## cubic NTi4 (No. 221)
PET-OMat-S (machine-learned potential) results
compression modulus: 152 GPa